Simulation summary

At the r2SCAN meta-GGA level, a Ga atom (neighbours O at 1.84, 1.85, 1.85 and 1.89 Å; nearest metal Ga at 3.06 Å; 4.18 Å from the defect) at an O vacancy (charge +1; the missing O was bonded to 1 In, 1 Ga and 2 Zn; nearest metals Ga at 1.8 Å, Zn at 2.1 Å, In at 2.3 Å, Zn at 2.7 Å and Ga at 3.5 Å) in a-InGaZnO4 model prepared by cooling at 270 K/ps (remark: a learned potential made the glass; it may ionize in a larger cell; this form is never the stable one in HSE06) shows a s-orbital spin population in the atom's PAW sphere of 0.004 electrons, an α minus β p-electron population in the atom's PAW sphere of 0.005 electrons and a spin-up minus spin-down d occupation in the atom's PAW sphere of 0.001 electrons.